compound  symmetry  case  method  remark  result
Ge13C  I-4m2  -  vdW-DF2  -  density of states N(E) averaged over approximately E_F ± 0.4 eV 0.147 states/eV per atom
Cd₃MgS₂Te₂  No. 42  -  DFT (PBEsol)  -  hole effective mass (harmonic mean over directions) 0.254 m₀; G_Hill 14.79 GPa; Hill-averaged Young's modulus 40.25 GPa; Γ-point frequency of the computational cell's topmost phonon branch 317.4 cm⁻¹; enthalpy of mixing ΔH_mix from the I4̄2m end members MgCd₃Te₄ and MgCd₃S₄ 38.09 meV/atom; Hill-averaged Poisson ratio 0.360
BeHg₂MgS₄  No. 121  -  r2SCANh  -  calculated minimum direct energy gap 2.098 eV
Hg₄SSeTe₂  No. 156  -  PET-MAD-S 1.6 (machine-learned potential)  -  G_Hill 11.61 GPa; Hill-averaged Young's modulus 31.89 GPa; C11 57.27 GPa; C12 35.48 GPa; C13 30.85 GPa; C33 70.60 GPa
AgAlCd₂Te₄  No. 121  at 6 gigapascals  PET-MAD-S 1.6+D3(BJ) (machine-learned potential)  -  atomic volume 29.0 Å3/atom
HfNbSnTi  No. 99  -  MACE-MPA-0 (machine-learned potential)  -  heat of formation -0.27 eV/atom
V5Mo3  P4/mmm  -  r2SCAN+SOC  -  density of states N(E) averaged over approximately E_F ± 0.2 eV 1.043 states/eV per atom
Mo₃Rh  No. 194  fixed Ru₃Rh cell  DFT (PBEsol)  -  density of states N(E) averaged over approximately E_F ± 0.2 eV 1.173 states/eV per atom
HgMgSe₂  No. 166  -  MACE-MPA-0 (machine-learned potential)  -  heat of formation -0.66 eV/atom
AuSc₂Si₂Zn  No. 187  -  SevenNet-0 (machine-learned potential)  -  atomic volume 17.7 Å3/atom
CuF₆Sn  No. 2  -  DFT (PBEsol)  without LO-TO splitting  highest-frequency Γ mode without LO–TO splitting 581 cm⁻¹
Cd₂GaKSe₄  No. 82  -  DFT (PBEsol)  -  atomic volume 29.5 Å3/atom
AuNi₃Sn₂  No. 191  -  WC  -  density of states N(E) averaged over approximately E_F ± 0.2 eV 0.597 states/eV per atom
Br₃CsK₂  No. 164  -  WC  -  atomic volume 38.9 Å3/atom
CSi₆Sn  No. 111  biaxially strained by +2.4% in the (001) plane  DFT-LDA  -  calculated band gap 0.00 eV
Hf₂Ru  No. 139  fixed Ti₂Ru cell  r2SCAN meta-GGA  -  300 K lattice-scattering resistivity in the basal plane 8.518 μΩ-cm; e-ph resistivity at 300 K (I ∥ c) 20.69 μΩ-cm; λ_e-ph 0.339; electronic mean free path ℓ at 300 K 8.598 nm